TiNiP (Pnma), (100) surface, ending in Ti over Ni
functional: r2SCAN meta-GGA
E_vac − E_F: 3.00 eV

half-Heusler CaAuBi, S at infinite dilution
functional: r2SCAN+rVV10
remark: it replaces Au; with a chemical potential of -0.51 eV for the replaced atom
E_sol relative to the pure solute element: -0.77 eV